First-principles data

Calculations on phosphorus substituting for carbon with added hydrogen close to the interface of SiO2 with the (0001) and (000-1) faces of 4H-SiC (depth 3.8 Å in the 4H-SiC, SiO2 on Si-face (0001), interface 1) with HSE (remark: one site in one model; the passivant doesn't stay bonded at the defect; this method missed its lab check) yield a thermodynamic transition level ε(+2/0) relative to the 4H-SiC valence band maximum of 1.35 eV.